Calculated properties

Task: estimate the AM05 result for orthorhombic HgSnAsSb [I2$_{1}$2$_{1}$2$_{1}$].
Answer: density of states within about 0.2 eV of the Fermi energy 0.086 states/eV per atom

Q: What does DFT-r2SCAN give for Al4ZrSiO10 [Amm2]?
A: The atomic volume is 10 Å³ per atom.

Q: What does PET-MAD-S 1.6 (machine-learned potential) give for orthorhombic V$_{2}$WGe$_{2}$Si$_{4}$ [C222]?
A: The atomic volume is 13 Å³ per atom.

Task: estimate the DFT-HSE06 result for ZnHgS2 [I-42d].
Answer: highest phonon frequency at q = 0 for the cell used in the calculation 311.9 cm⁻¹

Q: What does DFT-r2SCAN give for SrNbNO2 [I4cm] (+0.5% uniaxial strain along [110]) (remark: without LO-TO splitting)?
A: The highest phonon wavenumber at q = 0 (without LO–TO splitting) is 928 cm⁻¹.

Q: What does PET-OMat-S (machine-learned potential) give for monoclinic ZnGePSb [Cc]?
A: The θ$_{D}$ from elastic constants is 303.0 K.

Q: What does AM05 give for hexagonal CoNiP (remark: doubtful: it includes the strain energy of another functional's geometry)?
A: The formation energy per atom is -0.6 eV per atom.

Q: What does SevenNet-l3i5 (machine-learned potential) give for tetragonal TiIrNiZn [I$\bar{4}$m2]?
A: The atomic volume is 14 Å³ per atom.

Q: What does CHGNet 0.3.0 (machine-learned potential) give for ZnHfO3 [R3c] (+1.5% uniaxial strain along [1-100], other dimensions held)?
A: The strain energy E$_{s}$ is 2.320 meV atom⁻¹ and the stress along the uniaxial loading direction (positive for tension) is 4.093 GPa.

Task: estimate the PBE0 result for hexagonal Li$_{2}$Ca$_{2}$SbBi [P$\bar{6}$m2].
Answer: theoretical energy gap 1.5 eV

Q: What does DFT-PBEsol give for LuCuO2 [P63/mmc]?
A: The static ε$_{r}$ is 11.

Q: What does HSE06+D3(BJ) give for monoclinic BaSr$_{3}$Te$_{2}$Br$_{4}$ [Pm]?
A: The B$_{0}$ is 22 GPa.

Task: estimate the OFR2 result for rhombohedral PdPt$_{2}$Bi$_{2}$ [R$\bar{3}$m] ((0001) biaxial strain, ε$_{∥}$ = +2%, ε$_{⊥}$ = 0).
Answer: density of states within about 0.2 eV of the Fermi energy 0.442 states/eV per atom, strain energy E$_{s}$ 13.86 meV atom⁻¹ and average in-plane normal stress (+ tensile, − compressive) 5.010 GPa

Task: estimate the PET-MAD-S 1.6 (machine-learned potential) result for orthorhombic Nb$_{5}$Al$_{3}$ [Cmmm].
Answer: G$_{VRH}$ 64.82 GPa, Hill-averaged Young's modulus 168.5 GPa, Voigt-Reuss-Hill Poisson ratio ν$_{VRH}$ 0.300, longitudinal sound velocity v$_{l}$ (polycrystalline) 5.856 km s⁻¹, polycrystalline transverse sound velocity 3.130 km s⁻¹ and θ$_{D}$ from elastic constants 403.9 K

Task: estimate the DFT-PBEsol result for orthorhombic LaScO$_{3}$ [Pnma] (-1.2% [010] uniaxial strain).
Answer: static ε$_{r}$ 31
In experiments on unstrained LaScO3 (Pnma), the static permittivity is 30 (298 K).

Q: What does DFT-r2SCAN give for cubic Y$_{2}$PdAg [Fm$\bar{3}$m]?
A: The formation energy per atom is -0.6 eV per atom.

Q: What does DFT-PBEsol give for tetragonal ordered W$_{0.5}$Mo$_{0.5}$Pt [P4/mmm]?
A: The θ$_{D}$ from elastic constants is 396.4 K.

Task: estimate the HSE06+D3(BJ) result for monoclinic N$_{3}$SO$_{2}$F [Cc] (under 1 GPa) (remark: without LO-TO splitting).
Answer: highest phonon wavenumber at q = 0 (without LO–TO splitting) 2363 cm⁻¹

Task: estimate the MACE-MPA-0 (machine-learned potential) result for CsKAgSb [P21/m] (-2.4% biaxial strain in the (001) plane).
Answer: atomic volume 39 Å³ per atom

Task: estimate the HSE12 result for cubic Ag$_{3}$SbO$_{4}$ [P$\bar{4}$3n] (-2% [110] uniaxial strain) (remark: doubtful).
Answer: theoretical energy gap 1.2 eV

Task: estimate the DFT-PBEsol result for trigonal CsRbSF$_{6}$ [P3m1] (remark: without LO-TO splitting).
Answer: highest phonon wavenumber at q = 0 (without LO–TO splitting) 576 cm⁻¹

Task: estimate the TM result for tetragonal K$_{2}$PdH$_{2}$ [I4/mmm].
Answer: electron effective mass 0.30 m_e

Task: estimate the DFT-r2SCAN result for cubic MgHf$_{3}$N$_{4}$ [Pm$\bar{3}$m].
Answer: lattice constant a 4.485 Å, D$_{calc}$ 11.33 g cm⁻³, average nearest-neighbour interatomic distance 2.243 Å, shortest N–neighbor distance in the first coordination shell 2.243 Å and maximum first-shell N–neighbour separation r$_{max}$ 2.243 Å

Task: estimate the DFT-PBEsol result for kotulskite (PdTe) [P6$_{3}$/mmc] ((10$\bar{1}$0) plane strained biaxially by -2.4%).
Answer: density of states within about 0.2 eV of the Fermi energy 0.502 states/eV per atom, average electron speed at the Fermi level 5.846 10⁵ m/s, direction-averaged Drude plasma frequency 5.904 eV, direction-averaged resistivity scaling figure of merit (ρ$_{0λ}$) 11.00 10⁻¹⁶ Ω m², strain energy E$_{s}$ 9.722 meV atom⁻¹ and average in-plane normal stress (+ tensile, − compressive) -3.181 GPa